Calculated properties

rhombohedral Tl₃U₃NpS₈ [No. 166] was studied in r²SCAN+rVV10, where its calculated energy band gap equals 0.00 eV.

Within DFT-HSE06, Rh6Sn3B2Bi2 [P-62m] is found to have a calculated energy band gap of 0.00 eV.

Within DFT-HSE06, monoclinic C₁₃H₁₀BrN₃ [No. 4] is found to have a calculated energy band gap of 3.21 eV.

Within DFT-r2SCAN, Na7Y2(P3O10)(P2O7)2 [P2/c] is found to have a calculated energy band gap of 5.66 eV.